Task: estimate the HSE06 + spin-orbit coupling result for holes in Bi3In3S8 [R-3m].
Answer: absolute Seebeck coefficient S(T = 900 K) at doping level N = 1e+18 cm⁻³ -9 μV K⁻¹, absolute Seebeck coefficient S(T = 900 K) at doping level N = 1e+19 cm⁻³ -9 μV K⁻¹, absolute Seebeck coefficient S(T = 900 K) at doping level N = 1e+20 cm⁻³ -9 μV K⁻¹ and absolute Seebeck coefficient S(T = 900 K) at doping level N = 1e+21 cm⁻³ -13 μV K⁻¹

Q: What does HSE06 + spin-orbit coupling give for holes in ZnS [P3m1]?
A: The absolute Seebeck coefficient S(T = 900 K) at doping level N = 1e+20 cm⁻³ is 333 μV K⁻¹.

Task: estimate the r2SCAN + spin-orbit coupling result for electron transport in Na3BiO4 [P2/c, #13].
Answer: absolute Seebeck coefficient S(T = 900 K) at doping level N = 1e+18 cm⁻³ -532 μV K⁻¹, absolute Seebeck coefficient S(T = 900 K) at doping level N = 1e+19 cm⁻³ -335 μV K⁻¹ and absolute Seebeck coefficient S(T = 900 K) at doping level N = 1e+20 cm⁻³ -156 μV K⁻¹

Task: estimate the r2SCAN + spin-orbit coupling result for electrons in RbLiZn2O3 [P42/mnm].
Answer: absolute Seebeck coefficient S(T = 900 K) at doping level N = 1e+18 cm⁻³ -501 μV K⁻¹, absolute Seebeck coefficient S(T = 900 K) at doping level N = 1e+19 cm⁻³ -305 μV K⁻¹ and absolute Seebeck coefficient S(T = 900 K) at doping level N = 1e+20 cm⁻³ -132 μV K⁻¹

Q: What does HSE06 + spin-orbit coupling give for holes in rock-salt SnS [Fm-3m]?
A: The absolute Seebeck coefficient S(T = 900 K) at doping level N = 1e+18 cm⁻³ is -11 μV K⁻¹, the absolute Seebeck coefficient S(T = 900 K) at doping level N = 1e+19 cm⁻³ is 15 μV K⁻¹, the absolute Seebeck coefficient S(T = 900 K) at doping level N = 1e+20 cm⁻³ is 126 μV K⁻¹ and the absolute Seebeck coefficient S(T = 900 K) at doping level N = 1e+21 cm⁻³ is 83 μV K⁻¹.

Task: estimate the r2SCAN + spin-orbit coupling result for electron transport in Sr6ZrO8 [Fm-3m, #225].
Answer: absolute Seebeck coefficient S(T = 900 K) at doping level N = 1e+18 cm⁻³ -707 μV K⁻¹, absolute Seebeck coefficient S(T = 900 K) at doping level N = 1e+19 cm⁻³ -509 μV K⁻¹, absolute Seebeck coefficient S(T = 900 K) at doping level N = 1e+20 cm⁻³ -315 μV K⁻¹ and absolute Seebeck coefficient S(T = 900 K) at doping level N = 1e+21 cm⁻³ -141 μV K⁻¹

Task: estimate the HSE06 + spin-orbit coupling result for electron transport in Ca3LaRhO6 [R-3c, #167].
Answer: absolute Seebeck coefficient S(T = 900 K) at doping level N = 1e+18 cm⁻³ -848 μV K⁻¹, absolute Seebeck coefficient S(T = 900 K) at doping level N = 1e+19 cm⁻³ -650 μV K⁻¹, absolute Seebeck coefficient S(T = 900 K) at doping level N = 1e+20 cm⁻³ -451 μV K⁻¹ and absolute Seebeck coefficient S(T = 900 K) at doping level N = 1e+21 cm⁻³ -251 μV K⁻¹

Q: What does HSE06 + spin-orbit coupling give for electron transport in cesium bismuth bromide [P-3m1, #164]?
A: The absolute Seebeck coefficient S(T = 900 K) at doping level N = 1e+18 cm⁻³ is -610 μV K⁻¹, the absolute Seebeck coefficient S(T = 900 K) at doping level N = 1e+19 cm⁻³ is -412 μV K⁻¹, the absolute Seebeck coefficient S(T = 900 K) at doping level N = 1e+20 cm⁻³ is -221 μV K⁻¹ and the absolute Seebeck coefficient S(T = 900 K) at doping level N = 1e+21 cm⁻³ is -50 μV K⁻¹.